| Crystal | Space group | Method | Enthalpy of formation [eV atom⁻¹] |
|---|---|---|---|
| O12 P4 Rb1 Sm1 | #15 | r²SCAN | -2.66 |
| N2 Sn1 Te2 | #12 | r2SCAN+rVV10 | -0.08 |